Formula & Symmetry & Theory & Result \\
\hline
Na2CrVN4 & I-4 & DFT (r2SCAN) & site-projected magnetic moment of Cr 0.75 Bohr magnetons; site-projected magnetic moment of V 0.28 Bohr magnetons; site-projected magnetic moment of N -0.07 Bohr magnetons \\
YMn4Se8 & R-3m & DFT (r2SCAN) & site-projected magnetic moment of Y 0.08 Bohr magnetons \\
MgTiZn2 & P4/mmm & DFT (r2SCAN) & site-projected magnetic moment of Ti 0.79 Bohr magnetons \\
monoclinic Cu(BF$_4$)$_2$ (copper fluoroborate) & C2/m & r²SCAN+rVV10 & site-projected magnetic moment of Cu 0.77 Bohr magnetons \\
trigonal MnPd$_2$O$_6$ & P$\bar{3}$1m & r²SCAN+rVV10 & site-projected magnetic moment of Mn 2.55 Bohr magnetons \\
tetragonal LaCo$_4$ & I4/mmm & DFT (r2SCAN) & site-projected magnetic moment of La -0.23 Bohr magnetons \\
monoclinic Na$_2$Sr$_3$PaSe$_6$ & C2/m & r²SCAN+rVV10 & site-projected magnetic moment of Pa 0.99 Bohr magnetons \\
GdNiBr & P-3m1 & r²SCAN+rVV10 & site-projected magnetic moment of Gd 7.12 Bohr magnetons; site-projected magnetic moment of Ni -0.48 Bohr magnetons \\
trigonal MnFe$_4$Zn & P$\bar{3}$m1 & DFT (r2SCAN) & site-projected magnetic moment of Mn 3.47 Bohr magnetons; site-projected magnetic moment of Zn -0.09 Bohr magnetons \\
trigonal YTc$_2$O$_8$ & P$\bar{3}$m1 & r²SCAN+rVV10 & site-projected magnetic moment of Tc 0.21 Bohr magnetons \\
hexagonal Ti$_2$NiZn$_3$ & P6/mmm & DFT (r2SCAN) & site-projected magnetic moment of Ni 0.25 Bohr magnetons \\
cubic CaCu$_3$Ga$_2$Ru$_2$O$_{12}$ & Pn$\bar{3}$ & DFT (r2SCAN) & site-projected magnetic moment of Cu -0.51 Bohr magnetons; site-projected magnetic moment of Ru 1.40 Bohr magnetons; site-projected magnetic moment of O 0.06 Bohr magnetons \\
cubic Y$_2$FeGa$_6$ & Fm$\bar{3}$m & DFT (r2SCAN) & site-projected magnetic moment of Fe 2.37 Bohr magnetons \\
CdNpF6 & R-3 & DFT (r2SCAN) & site-projected magnetic moment of Np 2.58 Bohr magnetons \\
tetragonal CsRbFeF$_6$ & I$\bar{4}$m2 & r²SCAN+U & site-projected magnetic moment of Fe 3.27 Bohr magnetons \\
TlHgPuBr6 & P-31c & r²SCAN+U & site-projected magnetic moment of Pu 4.81 Bohr magnetons \\
tetragonal YVRu$_2$ & P4/mmm & DFT (r2SCAN) & site-projected magnetic moment of V 0.20 Bohr magnetons \\
TiFeRhPt & I-4m2 & DFT (r2SCAN) & site-projected magnetic moment of Ti -0.36 Bohr magnetons; site-projected magnetic moment of Fe 3.13 Bohr magnetons; site-projected magnetic moment of Rh 0.34 Bohr magnetons; site-projected magnetic moment of Pt 0.16 Bohr magnetons \\
Rb2Fe2US4 & C2/m & DFT (r2SCAN) & site-projected magnetic moment of Fe 3.02 Bohr magnetons; site-projected magnetic moment of U -2.24 Bohr magnetons \\
tetragonal ScHfZnGa & P4mm & DFT (r2SCAN) & site-projected magnetic moment of Sc 0.08 Bohr magnetons \\
tetragonal CaCo$_9$Si$_4$ & I4/mcm & DFT (r2SCAN) & site-projected magnetic moment of Ca -0.06 Bohr magnetons; site-projected magnetic moment of Si -0.05 Bohr magnetons \\
monoclinic Na$_2$LiCrF$_6$ & P2$_1$/c & r²SCAN+U & site-projected magnetic moment of Cr 2.40 Bohr magnetons \\
monoclinic MnV$_2$Te$_4$ & C2/m & DFT (r2SCAN) & site-projected magnetic moment of Mn 4.30 Bohr magnetons; site-projected magnetic moment of V 2.23 Bohr magnetons \\
tetragonal ScTiGe & I4/mmm & DFT (r2SCAN) & site-projected magnetic moment of Sc 0.26 Bohr magnetons; site-projected magnetic moment of Ti 0.91 Bohr magnetons; site-projected magnetic moment of Ge -0.06 Bohr magnetons \\